Computed values

- Ba2Au6AlBi in R-3m: r2SCAN meta-GGA states at the Fermi level per eV per atom of its element (Ba 5d) 0.42, states at the Fermi level per eV per atom of its element (Au 5d) 0.060, states at the Fermi level per eV per atom of its element (Al 3p) 0.43, states at the Fermi level per eV per atom of its element (Bi 6s) 0.043, states at the Fermi level per eV per atom of its element (Bi 6p) 0.54
- tetragonal europium ruthenium arsenide EuRu2As2 in I4/mmm, #139: r2SCAN meta-GGA bulk modulus 81 GPa
- monoclinic strontium magnesium silicide SrMg3Si2 in C2/m, #12: r2SCAN meta-GGA calculated band gap 0.0 eV
- tetragonal yttrium tin antimonide Y8SnSb5 in I-4, #82: r2SCAN+rVV10 nearest neighbours (Y–Sn) 3.06 Å, nearest neighbours (Y–Sb) 3.08 Å
- CsRbRu2O8 in C2/m: HSE06 hybrid DFT calculated least direct gap 1.57 eV
- Pa3SiN6 in Cmc21: r2SCAN shifted to the HSE06 gap calculated onset above band gap 0.01 eV, onset of direct absorption at 10 per μm 0.84 eV, direct absorption at 589 nm 4.4 per μm, efficiency of an ideal solar cell 0.5 μm thick by direct absorption 24.8 %
- tetragonal TaMo4 intermetallic in I4/mmm, #139: r2SCAN meta-GGA absorption of a small sphere in water (400 to 700 nm) 9.7 μm²/μm³, absorption of a small sphere in water (700 to 1350 nm) 3.7 μm²/μm³
- Ca2Ni2Ir in C2/c: r2SCAN meta-GGA colour CIELAB (L*) 76, colour CIELAB (a*) 1, colour CIELAB (b*) 2, colour CIELAB (C*) 3
- orthorhombic VMn3Ir4 intermetallic in Pmmm, #47: r2SCAN meta-GGA formation energy -0.5 eV per atom
- monoclinic Mg2Rh3Ga2 intermetallic in C2/m, #12: r2SCAN meta-GGA field gradient Vzz (Mg) 1.21 ×10²¹ V/m², field gradient's asymmetry (Mg) 0.20, quadrupole coupling size (Mg) 5.83 MHz, highest NQR line (Mg) 1.73 MHz, field gradient Vzz (Ga) -7.58 ×10²¹ V/m², field gradient's asymmetry (Ga) 0.36
- tetragonal Sr2AuAl7 intermetallic in P-4m2, #115: r2SCAN meta-GGA states at the Fermi level 0.23 per eV per atom
- BaIr2O6 in P-31m: HSE06 hybrid DFT sizes of the largest moments within atomic spheres (Ir) 0.72 μB
- monoclinic C2H8Cl5Hg2N in P21/c, #14: r2SCAN+rVV10 electrons per atom (filled shells, N 2p) 3.5, band centre from the valence band top (filled shells, N 2p) -7.08 eV, electrons per atom (filled shells, H 1s) 0.6, band centre from the valence band top (filled shells, H 1s) -5.38 eV, electrons per atom (filled shells, Hg 5d) 9.9, band centre from the valence band top (filled shells, Hg 5d) -5.31 eV
- monoclinic GeVI4 in C2/m, #12: r2SCAN+U+rVV10 electron effective mass 0.47 electron masses
- trigonal WMoTe2Se2 in P3m1, #156: r2SCAN+rVV10 hole mass (in the ab plane) 0.77 m_e
- monoclinic Au11In9 intermetallic in C2/m, #12: r2SCAN meta-GGA states at the Fermi level per eV per atom of its element (Au 5d) 0.076, states at the Fermi level per eV per atom of its element (In 5s) 0.11, states at the Fermi level per eV per atom of its element (In 5p) 0.28